First-principles data

Sr2ZrHfO6 (space group P4/mmm) / revPBE / me*: 0.51 m_e
GeSi2 (space group I-4m2), uniaxial strain ∥ [001]: -1% / GLLB-SC / me*: 0.28 m_e
MgCd3S2Se2 (space group Amm2), biaxial ε∥ = +2.4%, (010) plane / PBEsol / me*: 0.11 m_e
Hf3ZrO8 (space group C2/m) / LAK / me*: 0.87 m_e
Ti4Pt3NiGe4 (space group R3m) / SCAN / me*: 2.29 m_e
NaLiNb2O6 (space group R3), shear strain of +0.75% between the [0001] and [11-20] directions / PBEsol / me*: 1.23 m_e
Sr2MgWO6 (space group I4/m), -3.6% biaxial strain in the (001) plane / PBEsol (remark: doubtful) / me*: 1.29 m_e
K2FCl (space group P4/mmm) / PBE+D3(BJ) / me*: 0.50 m_e
InAl4GaN6 (space group P3m1), (10-10) in-plane biaxial strain of +3%, no out-of-plane cell relaxation / LDA / me*: 0.27 m_e
Cd2ZnS2Se (space group P3m1), biaxial ε∥ = +0.75%, (0001) plane / PBE / me*: 0.11 m_e
Al3As2Sb (space group Cm), (001) in-plane biaxial strain of +3%, no out-of-plane cell relaxation / LDA / me*: 0.08 m_e
CaTi2O5 (space group Pmmn) / PBE+rVV10L / me*: 1.26 m_e
Sc2PbSnO6 (space group Pmm2) / PBEsol / me*: 0.82 m_e
Ba2PbHf3O9 (space group P4/mmm), at a pressure of 5 GPa / PBE / me*: 0.89 m_e
ScNiBi (space group F-43m), in the unit cell of ScNiSb / r2SCAN (remark: doubtful: the gap is so narrow that the bands may be inverted) / me*: 0.74 m_e
α-NaS (space group P-62m) / PBE / me*: 0.36 m_e